According to DD-PBE0 on HSE06 geometries, a gold substitutional on aluminum (Au_{Al}) in alpha-Al2O3 (spin-1 center in the 0 charge state, symmetry close to C3) has a summed spin population Σρ(Al) of -0.01 electrons, a summed spin population Σρ(Au) of 0.99 electrons and a summed spin population Σρ(O) of 1.01 electrons.